FrCu3SeS [P3m1] was studied in r2SCAN+rVV10, where its per-atom electron population of the occupied Cu(3d) states equals 9.7, its DOS-weighted average of E − E_VBM over occupied Cu 3d states equals -2.11 eV, its per-atom electron population of the occupied Se(4p) states equals 4.9, its DOS-weighted average of E − E_VBM over occupied Se 4p states equals -3.08 eV, its per-atom electron population of the occupied S(3p) states equals 5.0 and its DOS-weighted average of E − E_VBM over occupied S 3p states equals -3.51 eV. GeTa(PO4)3 [R3c] was studied in r2SCAN meta-GGA, where its avg. Bader vol. (Ge) equals 5.7 Å³, its avg. Bader vol. (Ta) equals 8.8 Å³, its avg. Bader vol. (P) equals 2.7 Å³ and its avg. Bader vol. (O) equals 15.9 Å³. AgSnNb2S4 [P-3m1] was studied in r2SCAN meta-GGA, where its density of states at the Fermi level with spin-orbit coupling equals 0.20 per eV per atom. Ca6CuZn5 [Cmmm] was studied in r2SCAN meta-GGA, where its position of the reflectivity dip equals 610 nm and its reflectance at the dip minimum equals 45 %. Ti2FeB2 [P4/mbm] was studied in r2SCAN meta-GGA (remark: metallic, and in good metals electrons carry most of the heat), where its Pugh ratio (K/G) equals 1.17, its longitudinal wave velocity equals 9.24 km/s, its shear-wave speed cs equals 5.84 km/s, its mean acoustic wave velocity equals 6.43 km/s, its Debye temperature (ΘD) equals 881 K and its κph,min equals 2.5 W/m-K. Sr3LaZn4 [P4/mmm] was studied in r2SCAN meta-GGA, where its strontium 4d density of states at the Fermi energy per eV per strontium atom equals 0.72, its lanthanum 5d density of states at the Fermi energy per eV per lanthanum atom equals 0.89, its lanthanum 4f density of states at the Fermi energy per eV per lanthanum atom equals 0.14 and its zinc 3d density of states at the Fermi energy per eV per zinc atom equals 0.006. Ni9SbAs2 [P4/mmm] was studied in r2SCAN meta-GGA, where its formation energy from the elements equals -0.10 eV per atom. Ba4AgAu3 [Pm] was studied in r2SCAN meta-GGA (remark: metallic, and in good metals electrons carry most of the heat), where its Pugh ratio (K/G) equals 2.46, its longitudinal wave velocity equals 2.51 km/s, its shear-wave speed cs equals 1.29 km/s, its mean acoustic wave velocity equals 1.45 km/s, its Debye temperature (ΘD) equals 133 K and its κph,min equals 0.27 W/m-K. ZrCrIn5 [P4/mmm] was studied in r2SCAN meta-GGA, where its per-atom electron population of the occupied In(5p) states equals 2.1 and its centroid of the occupied In 5p PDOS (EF = 0) equals -3.53 eV. SrGeP2 [I-42d] was studied in HSE06 hybrid DFT, where its theoretical smallest direct band-gap energy Eg,dir equals 2.01 eV and its theoretical electronic band gap Eg with SOC included equals 1.32 eV. Ru2ZnGe [Fm-3m] was studied in r2SCAN meta-GGA, where its absorptive part of the interband relative permittivity at 3 eV equals 13 and its absorptive part of the interband relative permittivity at 5 eV equals 6.9. CrRh3Zn2 [Cmmm] was studied in r2SCAN meta-GGA, where its worst-axis ρ0λ equals 23.3 ×10⁻¹⁶ Ω m².